RPBE ΔSCF on r²SCAN+rVV10 geometries run on bare TiN(100), surface Ti atom (bonded to 5 N, and to Cl of the adsorbate; 0.1 Å below the adsorbate-free surface's top heavy atom; one of 4 alike) beside intact adsorbed SiCl4, coverage 0.86 per nm² (remark: its lab check passed, but had no case like this; its calibration, in a metal, may not carry over; at best metastable, as a reacted form is lower) finished: Ti 2p3/2 core-level binding energy relative to EF (calibrated against one experimental peak) = 454.77 eV
r²SCAN ΔSCF on r²SCAN+rVV10 geometries run on pristine (001) facet of C54-type TiSi2, surface Ti atom (bonded to H and 8 Si, and to C of the adsorbate; 0.1 Å above the adsorbate-free surface's top heavy atom) beside intact adsorbed InMe3, areal coverage of 0.64 per square nanometer (remark: its lab check passed, but had no case like this; the thin slab distorts; the surface is metastable, as it has a lower form; its calibration, in a metal, may not carry over; at best metastable, as a reacted form is lower) finished: Ti 2p3/2 core-level binding energy relative to EF (calibrated against one experimental peak) = 454.14 eV
LAK ΔSCF on r²SCAN geometries run on monoclinic ZrO2(010) between TiN(001) electrodes with 5.5 more O per nm², Ti atom (bonded to 1 O at 1.98 Å and 5 N at 2.09 to 2.14 Å; 2.2 Å from the defect's centre; in the electrode's outer plane) at an O vacancy (2.0 Å into the monoclinic ZrO2(010) from the electrode's outer plane) in a stack (remark: atoms' shifts narrowly missed their lab check; one small model of the interface; includes a wider rearrangement of the stack; atoms move off their sites; the defect has rebonded away from its first site) finished: Ti 2p3/2 core-level binding energy referenced to EF and calibrated against one experimental peak = 455.82 eV, Ti 2p XPS chemical shift from the mean line of the electrode interior in the defect-free stack = 0.90 eV
HSE06 ΔSCF on r²SCAN+rVV10 geometries run on hydroxylated anatase TiO2(001), with 4.7 terminal OH per nm², surface Ti atom (bonded to 5 O, and to O of the adsorbate; 1.5 Å below the adsorbate-free surface's top heavy atom) beside the adsorbed product of the step O-Ti(OiPr)3* + H2O → O-Ti(OH)(OiPr)2* + iPrOH (earlier: Ti(OiPr)4 binds at O-H and loses OiPr as iPrOH), coverage 0.78 per nm² (remark: its lab check passed, but had no case like this; the real surface's full reconstruction is left out; its calibration, in a metal, may not carry over; the product may have lower forms; less sure for a transition metal in a compound) finished: Ti 2p3/2 XPS binding energy referred to the vacuum level of the surface before adsorption and calibrated to a single measured peak = 463.62 eV
RPBE ΔSCF on r²SCAN+rVV10 geometries run on gaseous tetrakis(tert-butoxo)titanium (Ti(OtBu)4), Ti atom (bonded to 4 O), isolated-molecule calculation (remark: its calibration, in a metal, may not carry over; less sure for a transition metal in a compound) finished: vacuum-referenced Ti 2p3/2 core-level binding energy calibrated against one experimental peak = 461.85 eV
LAK ΔSCF on r²SCAN geometries run on TiN(001)/m-HfO2(010)/TiN(001) (+3.7 O/nm²), Ti atom (bonded to 1 H at 1.97 Å and 5 N at 2.02 to 2.17 Å; bonded to the added H; 4.1 Å into the electrode from the electrode's outer plane) at interstitial H (2.7 Å into the electrode from the electrode's outer plane) in a stack (remark: atoms' shifts narrowly missed their lab check; one small model of the interface) finished: Ti 2p3/2 core-level binding energy referenced to EF and calibrated against one experimental peak = 454.66 eV, Ti 2p XPS chemical shift from the mean line of the electrode interior in the defect-free stack = -0.18 eV
LAK ΔSCF on r²SCAN geometries run on amorphous HfO2 between Ti3AlC(001) electrodes, Ti atom (bonded to 1 O at 1.99 Å, 1 C at 2.08 Å, 3 Al at 2.97 to 3.18 Å and 2 Hf at 2.99 to 3.16 Å; in the electrode's outer plane) in a stack (remark: atoms' shifts narrowly missed their lab check; one small model of the interface; the stack's own moments are left out) finished: Ti 2p3/2 core-level binding energy referenced to EF and calibrated against one experimental peak = 454.32 eV, Ti 2p chemical shift from the mean binding energy in the electrode interior = 0.15 eV
LAK ΔSCF on r²SCAN geometries run on amorphous Ta2O5 capacitor with TiN(001) electrodes and 5.2 excess O atoms per nm², mean line of the regular Ti atoms inside the electrode in a stack (remark: one small model of the interface) finished: Ti 2p3/2 core-level binding energy referenced to EF and calibrated against one experimental peak = 454.92 eV